DFT results

formula  symmetry  method  electronic DOS in a window of about ±0.2 eV centered on the Fermi energy [states/eV per atom]
CdBi3N  Pm-3m  HISS  0.535